Computed values

Within PBEsol, Nb₂NiPt (P2/m) ((001) biaxial strain, ε = -0.75%) is found to have a density of electronic states g(E) within roughly 0.2 eV on either side of the Fermi level of 0.948 states/eV per atom, a strain energy Es of 2.468 meV per atom and an average in-plane stress (tensile positive) of -3.221 GPa.

Within PBEsol, AgZnGaS₃ (Cm) ((001) biaxial strain, ε = +1%) is found to have an average electron effective mass of 0.14 m₀.

Measurements on CdF2 (Fm-3m) find a refractive index of 1.57 (single crystal, at 1064 nm). Within HSE06+BSE, CdF2 (Pnma) is found to have a RI at 589 nm (incl. excitons) of 1.723.

Within PBEsol, Cs2CuH4 (I4/mmm) is found to have an average volume per atom of 22.7 A^3/atom.

Experiment gives CdS (P63mc) a Poisson's ratio of 0.38. Within PET-OMat-S+D3(BJ) (machine-learned potential), CdS (R3̄m) is found to have an elastic modulus C44 of 4.68 GPa and an isotropic Poisson ratio (VRH) of 0.348.

Ca₂BO₃F (R3̄c) was studied in AM05, where its bulk elastic modulus equals 56 GPa.

Within SCAN+rVV10, BaRhIrSi₂ (I4̄m2) is found to have a density of electronic states g(E) within roughly 0.2 eV on either side of the Fermi level of 0.222 states/eV per atom.

CuAl₃In₂Se₈ (P4̄) was studied in HSE06, where its ρ_calc equals 4.645 g/cc, its average nearest-neighbor distance equals 2.412 Å, its lattice parameter a equals 5.644 Å, its c-axis length equals 11.29 Å and its ⟨d⟩ from the Cu site to its 4 NNs equals 2.456 Å.

Within PBEsol, BaSrGa₂Cl₁₀ (Imm2) is found to have an average electron effective mass of 0.59 m₀.

Within r2SCAN, NiPd₂Fe (P4/mmm) is found to have a total magnetic moment per atom of 1.21 μ_B/atom.

CSe₂ (Cmce) was studied in HSE06+D3(BJ), where its computed direct band gap equals 2.866 eV and its median ħω of optical transitions equals 4.323 eV.

Ca₅PdAg₄ (P4/mmm) ([100] axis strained uniaxially by -0.5%) was studied in HSE06, where its density of electronic states g(E) within roughly 0.2 eV on either side of the Fermi level equals 0.467 states/eV per atom, its strain energy Es equals 0.112 meV per atom and its uniaxial stress (tension positive) equals -0.243 GPa.

Within PET-OMAD-S (machine-learned potential), SrCa₂In₂As₄ (P1) (ordered Cm structure) is found to have a ΔE relative to the C2/m configuration of -5.613 meV per atom.

Co₄NiPt₄Cu (Cm) was studied in MVS, where its computed VBM–CBM gap equals 0.00 eV.

ReCu2Zn (P4/mmm) was studied in HSE12s, where its computed VBM–CBM gap equals 0.00 eV.

Within BLYP, ordered WSi₁.₅Ge₀.₅ (Amm2) (under uniaxial strain of +2.4% in the [100] direction, other dimensions fixed) is found to have a density of electronic states g(E) within roughly 0.2 eV on either side of the Fermi level of 0.109 states/eV per atom.

Within PET-OMAD-S (machine-learned potential), MgBe₄SSe₄ (R3m) ((101̄0) biaxial strain, ε = +1%) is found to have a strain energy Es of 1.638 meV per atom and an average in-plane stress (tensile positive) of 1.450 GPa.

Within rev-vdW-DF2, GaBiS (C2/m) (+1% (100) biaxial strain, out-of-plane dimension fixed) (remark: doubtful: the gap is so narrow that the bands may be crossed or inverted) is found to have a computed VBM–CBM gap of 0.06 eV.

NaZnGa₂ (Cmcm) was studied in MACE-MPA-0 (machine-learned potential) (remark: without LO-TO splitting), where its maximum zone-center phonon frequency (no LO-TO splitting) equals 181 cm^-1.

Within GW (G₀W₀@r²SCAN), MgCdZn₄O₆ (P3) ((0001) biaxial strain, ε = -1.5%) is found to have a computed direct band gap of 2.508 eV.

Within PBEsol, TiMnFePt (Pmmm) is found to have a total magnetic moment per atom of 1.09 μ_B/atom.

Within PBEsol, Sc₃Cu₂Hg (P4/mmm) is found to have a bulk elastic modulus of 95 GPa.

Within PET-OMat-S (machine-learned potential), Ti₄Ru₂NiAl₉ (P4mm) is found to have an average volume per atom of 15.0 A^3/atom.

ScTiCu₄ (P4/mmm) was studied in PET-OMat-S (machine-learned potential), where its lowest optical phonon frequency at Γ (imaginary shown as negative) equals 119.4 cm^-1.